amorphous In-Ga-O with In:Ga = 1:2, In atom (bonded to 6 O; 2.51 Å from the defect) at interstitial H (charge -1; as a hydroxyl; nearest metals In at 2.5 Å, In at 2.5 Å, Ga at 2.5 Å, Ga at 2.6 Å and In at 2.6 Å); LAK on r2SCAN geometries (remark: such values missed their lab check, which had only other elements; a learned potential made the glass; metals trap two of the electrons, and in HSE06 such forms are almost never as stable as charge +1); ¹¹⁵In nuclear quadrupole coupling constant (C_Q): 144 MHz
AlN (P63mc) at a doping level of 3.0×10²¹ cm⁻³ (6.25% substitution of Al by Sn), ordered doping, neutral 3m-symmetry centers, lattice parameters constrained to those of the undoped r2SCAN crystal; r²SCAN (remark: not checked against measurements); average first-shell distance around tin: 2.122 Å; min. NN distance of Sn: 2.081 Å; maximum nearest-neighbour distance of Sn: 2.245 Å; Sn off-center displacement: 0.08 Å; spin magnetic moment per dopant atom: 0.88 μB; mean undoped-host bond length at the substitution site: 1.891 Å
amorphous In-Ga-Zn oxide (In:Ga:Zn = 1:1:4), Zn atom (bonded to 4 O; 2.98 Å from the defect) at interstitial H (charge -1; as a hydroxyl; nearest metals Ga at 2.5 Å, Zn at 2.6 Å, Zn at 2.6 Å, Zn at 2.9 Å and Ga at 2.9 Å); r²SCAN (remark: not checked against measurements; a learned potential made the glass; it may ionize in a larger cell; metals trap two of the electrons, and in HSE06 such forms are almost never as stable as charge +1; without the cell's charged background, about 0.2 eV higher per unit of positive charge; with the core hole its sign may differ); initial-state zinc 1s core-electron binding energy minus its mean value in the film without defects: 0.51 eV; defect-induced initial-state shift in the Zn 1s binding energy of the same atom: 0.35 eV
isolated Pb adatom on a 1T-ZrS2 monolayer; rev-vdW-DF2 (remark: the same calculation in r2SCAN+rVV10 missed its lab check on barriers); hopping diffusion barrier E_hop along the lowest-barrier direction: 0.381 eV
Si(111), with one H on each top Si atom, B atom (bonded to 4 H, and to Si of the surface) of intact adsorbed BH3, coverage 0.87 per nm²; PBEsol ΔSCF on r2SCAN+rVV10 geometries (remark: its lab check passed, but had no case like this); B 1s core-level binding energy (CLBE, from the surface's pre-adsorption vacuum level, aligned to one measured peak): 193.11 eV
Zn on Ni's site in amorphous Ni55W45, mean over sites; RPBE on r2SCAN geometries (remark: not checked against measurements; a learned potential made the glass; only 1 site gave a value; sites were chosen for an easy hop of the host's atom); Eb(solute–V_Ni), neighbouring pair, positive for attraction: -0.27 eV
CH2CH2OH adsorbate on Ru(0001) precovered with acetylacetonate (acac) at an areal density of 2.5 nm⁻², 1.59 nm² cell, acac: acetylacetonate; optB88-vdW//rev-vdW-DF2 (remark: the same calculation in rev-vdW-DF2 missed its lab check on clean surfaces); formation energy taking CH4(g), H2O(g) and H2(g) as reference states: 1.42 eV
the reaction AlH(CH3)2* → AlH(CH3)* + CH3* on Al-terminated Al3Ta(110) precovered with 5.7 I per nm², 1.4 nm² cell; optB88-vdW//rev-vdW-DF2 (remark: the same calculation in rev-vdW-DF2 missed its lab check on clean surfaces' barriers; the layer rearranges into a higher form than its reference, and a lower one may exist; only an estimate, as no saddle converged; it binds differently on the clean surface; further bonds break past the saddle); change in apparent activation energy relative to the clean surface, both measured from the gas phase: 0.05 eV